Computed values

Task: estimate the PBEsol (partly with r2SCAN force constants) + T-matrix and Boltzmann transport result for Pd_C in 3C-carborundum (charge +2, no free-carrier scattering, 1e20 defects/cm³) (remark: the same calculation in r2SCAN missed its lab check on dopants that give free carriers; the defect's scattering is probably a little low; may not be converged in the phonon mesh; from a small supercell, whose images affect the defect strongly).
Answer: κ_lat at 300 K with boundary scattering (L = 20 nm) 29.0 W m⁻¹ K⁻¹, κ_lat at 300 K with boundary scattering (L = 100 nm) 65.0 W m⁻¹ K⁻¹ and κ_lat at 300 K with boundary scattering (L = 1000 nm) 113 W m⁻¹ K⁻¹